First-principles data

formula & symmetry & case & theory & result \\
\hline
(01-12)-oriented GaNiGe surface & R-3m & ISPIN = 1 & r²SCAN & γ$_{surf}$ 1.1 J m-2 \\
(0001)-oriented Nb$_{3}$C$_{2}$O$_{2}$ surface & R-3m & - & r²SCAN & vacuum work function 5.4 eV \\